- non-crystalline In-Zn oxide of metal composition In:Zn = 1:1, O atom (bonded to 2 In and 2 Zn; 2.98 Å from the defect) at an O vacancy with one H 2.0 Å away (charge -1; as H on metal; the missing O was bonded to 3 In and 1 Zn; the metals nearest to the vacant site are Zn at 1.5 Å, In at 2.0 Å, In at 2.3 Å, In at 2.8 Å and In at 3.0 Å): LAK on r2SCAN geometries (remark: such values missed their lab check; a learned potential made the glass; it may ionize in a larger cell; metals trap two of the electrons, and in HSE06 such forms are almost never as stable as charge +1) quadrupole coupling C_Q of ¹⁷O 1.97 MHz
- wurtzite GaN (space group P63mc), S on N's site next to Zn on Ga's site, charge 0, Cs symmetry: PBEsol at r2SCAN's lattice mean distance from S to 3 Ga neighbours (for the defect's S) 2.234 Å
- Ti₂AlC (space group P6₃/mmc), substitutional Nb on the Al site (Nb(Al)): r2SCAN (remark: not checked against measurements) solution energy (against bulk Nb and bulk Al) 1.76 eV
- α-cristobalite SiO2(101) with 4.9 single silanols per nm², band of the antisymmetric C-H stretch of CH3 bonded to C (4 modes per cell) at the reacting site after the step O-HfCl3* + iPrOH → O-HfCl2(OiPr)* + HCl (earlier: HfCl4 binds at O-H and loses Cl as HCl), 1.6 nm² cell: r2SCAN+rVV10 (remark: such values missed their lab check in r2SCAN+rVV10; the product may have lower forms) harmonic wavenumber (intensity-weighted mean) 3105 cm-1, anharmonic wavenumber (Morse estimate) 2978 cm-1, harmonic wavenumber with D in place of H 2300 cm-1
- H-Ge(110) surface with each top Ge atom singly terminated, etch step (*Ge)(*GeH)Ge(OH)2 + HF(g) → (*Ge)GeF(OH)2 + *GeH2 (HF breaking the Ge-Ge chain bond; once the site has reacted with 1 H2O), computational cell spanning 1.36 nm² in the surface plane: RPBE//r2SCAN+rVV10 (remark: r2SCAN+rVV10 missed its lab check on barriers; a higher saddle may lie on the way) activation barrier (from the adsorbed state) 1.82 eV, transition-state energy (relative to the separated reactants) 1.52 eV, reverse barrier 0.73 eV
- Sb_Ti substitutional defect in amorphous TiN, average over sites: r2SCAN (remark: not checked against measurements; a learned potential made the glass) substitution energy (against bulk Sb and bulk Ti) 5.41 eV
- Se-substituted BAs (F-43m, As-site dopant fraction 6.25%, dopant concentration 2.3×10²¹ cm⁻³), neutral dopants arranged periodically, fixed undoped r2SCAN cell, without spin-orbit interaction: LAK on r2SCAN geometries (remark: the same calculation in HSE06 missed its lab check) calculated change in the band gap on doping (between the host-like band edges) -0.023 eV
- rutile titanium dioxide (space group P4₂/mnm), substitutional Ru on the Ti site (Ru(Ti)), spin state with total moment 1 μB for defect charge +3 and 2 μB for defect charge +2: HSE06 (remark: depends on the cell's size; from an extrapolated curve; such values missed their lab check) relaxation energy (charge +3, from the geometry of charge +2) 0.74 eV, Huang Rhys factor (charge +3, from the geometry of charge +2) 17
- Ti(OiPr)4 adsorbed on Si0.5Ge0.5(100), with OH on each dimer's Si and H on its Ge, on alternate sides of the row, coverage 0.41 per nm², intact: r2SCAN+rVV10 (remark: one random arrangement of the alloy) net Bader charge on the adsorbate 0.04 e, vacuum level shift on adsorption -0.41 eV
- H2O adsorbed on Al-terminated Ni2Al3(10-11): rev-vdW-DF2 (remark: this method missed its lab check on binding energies) harmonic free energy of adsorption at 10 Pa (200 °C) 0.34 eV, harmonic free energy of adsorption at 10 Pa (300 °C) 0.56 eV, harmonic free energy of adsorption at 10 Pa (400 °C) 0.77 eV
- pristine InP (110) facet, C atom (bonded to 3 H and Si; one of 6 alike) of intact adsorbed SiMe3(NHSiMe3), coverage 0.68 × 10¹⁴ cm⁻²: r2SCAN ΔSCF on r2SCAN+rVV10 geometries (remark: not checked against measurements) core-level C 1s binding-energy shift (relative to C bonded to 3 H and Si in gaseous SiMe3(NHSiMe3)) 0.05 eV, initial-state part of the C 1s shift (relative to C bonded to 3 H and Si in gaseous SiMe3(NHSiMe3)) 1.18 eV, final-state (screening) part of the C 1s shift (relative to C bonded to 3 H and Si in gaseous SiMe3(NHSiMe3)) -1.13 eV
- isolated Fe atom adsorbed at the B-type ledge of Pt(111) (triangular microfacet geometry): PBEsol distance to the nearest Pt atom (at the step's foot) 2.43 Å, Bader charge (at the step's foot) 0.76 e, magnitude of its Hirshfeld spin moment (at the step's foot) 3.43 μB
- non-crystalline Ga-Zn oxide of metal composition Ga:Zn = 2:1, O atom (neighbours Ga at 1.83 Å (which has 4 O), Ga at 1.87 Å (4 O), Ga at 2.04 Å (5 O)), quenched, defect-free, sample ID 1, 1 eV broadening applied, energy calibrant: measured ZnO peak: LAK with a full core hole on r2SCAN geometries (remark: such values missed their lab check; a learned potential made the glass) onset of the O K-edge absorption (where the cross-section reaches 0.25 Mb) 532.25 eV, centroid of the O K-edge absorption (over 528 to 548 eV) 539.09 eV, peak energy of the O K-edge absorption (1st of 2 peaks) 534.2 eV, peak energy of the O K-edge absorption (2nd of 2 peaks) 538.0 eV
- bilayer of GaSe-type GaInSe2 (Se-Ga-In-Se from the bottom) on GaSe-type GaInSe2 (Se-In-Ga-Se from the bottom) in AbbA BccB stacking, sites labeled bottom to top, uppercase for anions and lowercase for cations: rev-vdW-DF2 (remark: not checked against measurements) valence band maximum relative to the vacuum above -5.885 eV, conduction band minimum relative to the vacuum above -4.932 eV
- amorphous HfO2 on amorphous InGa3Zn2O8, added F atom (bonded to 1 Hf at 1.99 Å; 1.1 Å into the amorphous InGa3Zn2O8 from the interface) at an O vacancy with added F (charge +1; 1.1 Å into the amorphous InGa3Zn2O8 from the interface) in a stack: r2SCAN ΔSCF on HSE06 geometries (remark: atoms' shifts narrowly missed their lab check; one small model of the interface; includes a wider rearrangement of the stack) core-level F 1s binding energy (from the valence band maximum of amorphous InGa3Zn2O8, calibrated to one measured line) 682.39 eV
- gaseous AsMe2(SiMe3), name: dimethyl(trimethylsilyl)arsine: binary-encounter-Bethe (BEB) theory on Hartree-Fock orbitals with an ωB97M-V threshold (remark: not checked against measurements) electron-impact ionization rate coefficient (Maxwellian electrons, kT = 2 eV) 9e-16 m³/s, electron-impact ionization rate coefficient (Maxwellian electrons, kT = 3 eV) 5.9e-15 m³/s, electron-impact ionization rate coefficient (Maxwellian electrons, kT = 5 eV) 3.4e-14 m³/s, electron-impact ionization rate coefficient (Maxwellian electrons, kT = 10 eV) 1.6e-13 m³/s
- wurtzite Al0.67Sc0.33N with Zn on 2.08% of the cation sites and O on 2.08% of the anion sites, stress-free, one quasi-random Al31Sc16ZnN47O cell: HSE06 on r2SCAN+rVV10 geometries (remark: this method missed its lab check) calculated band gap (counting any defect levels) 4.45 eV
- the aqueous cleavage of the Ge-O bond of Ge(OH)3-OGe(OH)3 (a cluster model of GeO2) by HF, 2 further explicit waters, etchant at 1 mol/L, associative path: r2SCAN-D4/SMD//B3LYP-D4 (remark: this method missed its lab check) Gibbs energy of the reactant complex relative to the separated reactants (25 °C) 2.2 kJ/mol, Gibbs energy of the first transition state relative to the separated reactants (Ge-F forms and H transfer, 25 °C) 27.9 kJ/mol, Gibbs energy of the first intermediate relative to the separated reactants (adduct, 25 °C) 10.4 kJ/mol, Gibbs energy of the second intermediate relative to the separated reactants (adduct, 25 °C) 3.6 kJ/mol, Gibbs energy of the product complex relative to the separated reactants (25 °C) 6.6 kJ/mol
- clean monoclinic HfO₂(-111) slab, N atom (in C4H12HfN2; bonded to 2 C and Hf) of the adsorbed product of the step Hf(NMe2)3* → Hf(NMe2)2* + NMe2* (earlier: Hf(NMe2)4 dissociates at its bond to NMe2), coverage 0.76 × 10¹⁴ cm⁻²: PBEsol ΔSCF on r2SCAN+rVV10 geometries (remark: not checked against measurements; the product may have lower forms) core-level N 1s binding-energy shift (relative to N bonded to 2 C and Hf in gaseous Hf(NMe2)4) -0.17 eV
- gaseous PCl2(NiPr2), name: dichloro(diisopropylamino)phosphine: G0W0@ωB97X-D3(BJ)//ωB97X-D3(BJ) (remark: not checked against measurements) binding energy of occupied level 25 (counted from the highest, with levels of like energy grouped) 25.8 eV, binding energy of occupied level 26 (counted from the highest, with levels of like energy grouped) 28.8 eV
- gas-phase protolysis TaH3Cp2 + CH3CH2OH → TaH3(CH3CH2O)Cp + CpH: PBE0-D3(BJ)//ωB97X-D3(BJ) (remark: the same calculation in ωB97M-V missed its lab check on activation energies; part of the path wasn't followed, so the barrier may be higher) activation enthalpy at 298 K (from separated reactants, singlet path) 127.2 kJ/mol
- α-Ga₂O₃:Zr (R-3c) with Zr_Ga on 3.12% of Ga sites, 1.3×10²¹ cm⁻³, neutral dopants arranged periodically, fixed undoped r2SCAN cell, without spin-orbit interaction: HSE06 on r2SCAN geometries (remark: this method missed its lab check) calculated change in the band gap on doping (between the host-like band edges) 0.007 eV
- aluminum nitride, substitutional Sr on the Al site (Sr(Al)), charge +2, spin 3/2, about Cs symmetry, nucleus: N with 3 Al at 1.90 to 1.94 Å and 1 Sr at 2.30 Å, with the most spin, mean of 3 alike: r2SCAN on HSE06 geometries (remark: the ground state is unsure) quadrupole coupling eQVzz/h of ¹⁴N 4.57 MHz, net spin on the atom (in its Voronoi cell) 0.698 electrons
- amorphous In₂O₃ (a-In₂O₃), In atom (bonded to 6 O; 3.60 Å from the defect) at an O vacancy holding one H (charge +1; as H on metal; the missing O was bonded to 4 In; nearest metals In at 1.9 Å, In at 2.2 Å, In at 2.2 Å, In at 2.7 Å and In at 3.4 Å): HSE06 on r2SCAN geometries (remark: such values missed their lab check, which had only other elements; a learned potential made the glass) quadrupole coupling C_Q of ¹¹⁵In 316 MHz